Simulation summary

formula, space group, method, result, lab value
orthorhombic potassium metatitanate, Cmc21, r²SCAN+rVV10, density 2.57 g/cm³; energy above competing phases 51 meV/atom; cohesive energy 5.20 eV/atom, "K2TiO3 (orthorhombic, Cmcm): density 3.1 g/cm³ (298 K)"
tetragonal VLiN2, I-42d, r2SCAN meta-GGA, density 3.17 g/cm³; energy above competing phases 20 meV/atom; cohesive energy 4.95 eV/atom, -
monoclinic phosphorus nitride imide, Cc, r²SCAN+rVV10, density 2.63 g/cm³; energy above competing phases 10 meV/atom; cohesive energy 4.38 eV/atom, -
orthorhombic Ta4AgLaO12, Amm2, r2SCAN meta-GGA, density 7.96 g/cm³; energy above competing phases 14 meV/atom; cohesive energy 7.04 eV/atom, -
trigonal nickel diselenide, P-3m1, r²SCAN+rVV10, density 6.65 g/cm³; energy above competing phases 5 meV/atom; cohesive energy 3.78 eV/atom; states at Fermi level 0.43 per eV per atom, NiSe2 (Pa-3): density 6.7948 g/cm³ (300 K)
cubic IrTcHf2, Fm-3m, r2SCAN meta-GGA, density 15.66 g/cm³; energy above competing phases -88 meV/atom; cohesive energy 7.45 eV/atom; states at Fermi level 0.15 per eV per atom, -
hexagonal Nb2Zr3Si3B, P63/mcm, r2SCAN meta-GGA, density 6.28 g/cm³; cohesive energy 6.46 eV/atom; states at Fermi level 0.292 per eV per atom, -
hexagonal RbHTe, P63mc, r2SCAN meta-GGA, density 3.28 g/cm³; energy above competing phases 71 meV/atom; cohesive energy 2.40 eV/atom, -
tetragonal Ga3InHg, I4mm, r2SCAN meta-GGA, density 8.05 g/cm³; energy above competing phases 89 meV/atom; cohesive energy 2.20 eV/atom; states at Fermi level 0.30 per eV per atom, -
orthorhombic KNa2B3F12, C222, r²SCAN+rVV10, density 2.16 g/cm³; energy above competing phases 39 meV/atom; cohesive energy 5.01 eV/atom, -
rhombohedral Rh3Y2GeH2, R-3m, r2SCAN meta-GGA, density 8.13 g/cm³; cohesive energy 4.82 eV/atom; states at Fermi level 0.483 per eV per atom, -
B20 RhSi, P213, DFT (PBEsol), density 8.53 g/cm³; states at Fermi level 0.13 per eV per atom, density 8.51 g/cm³ (cubic)
malayaite (SnCaSiO5), -, r²SCAN+rVV10, density 4.57 g/cm³; energy above competing phases -7 meV/atom; cohesive energy 5.91 eV/atom, density 4.3 g/cm³ (malayaite)
orthorhombic sodium wolframate, Pbcn, r²SCAN+rVV10, density 5.52 g/cm³; cohesive energy 5.46 eV/atom, -
L12 InLa3, Pm-3m, DFT (PBE), density 6.75 g/cm³; energy above competing phases -25 meV/atom; cohesive energy 4.06 eV/atom; states at Fermi level 1.71 per eV per atom, -
Cs3AuPb4, Pmmn, r2SCAN meta-GGA, density 6.46 g/cm³; energy above competing phases -34 meV/atom; cohesive energy 2.49 eV/atom, -
cubic PtRa, Pm-3m, DFT (PBE), density 11.42 g/cm³; cohesive energy 3.97 eV/atom; states at Fermi level 0.04 per eV per atom, -
trigonal Sn3SeS2, P3, r2SCAN meta-GGA, density 4.82 g/cm³; energy above competing phases 43 meV/atom; cohesive energy 3.47 eV/atom, -
tetragonal Au3Lu2K, P4/mmm, r2SCAN meta-GGA, density 11.16 g/cm³; energy above competing phases 82 meV/atom; cohesive energy 3.98 eV/atom; states at Fermi level 0.60 per eV per atom, -
hexagonal KCs2As, P63/mmc, r²SCAN+rVV10, density 3.68 g/cm³; energy above competing phases -6 meV/atom; cohesive energy 1.86 eV/atom, -
Sc2Zr2Pt3Cu, Pn-3m, r2SCAN meta-GGA, density 10.64 g/cm³; energy above competing phases 93 meV/atom; cohesive energy 5.98 eV/atom; states at Fermi level 0.75 per eV per atom, -
cubic Mo2Nb6C7, P4332, r2SCAN meta-GGA, density 7.81 g/cm³; energy above competing phases 76 meV/atom; cohesive energy 7.36 eV/atom; states at Fermi level 0.46 per eV per atom, -
tetragonal MgNaSb, P4/nmm, r2SCAN meta-GGA, density 3.41 g/cm³; energy above competing phases -118 meV/atom; cohesive energy 2.44 eV/atom, -
orthorhombic CoZr2Hf, Cmcm, r2SCAN meta-GGA, density 8.87 g/cm³; energy above competing phases 61 meV/atom; cohesive energy 5.76 eV/atom; states at Fermi level 0.79 per eV per atom, -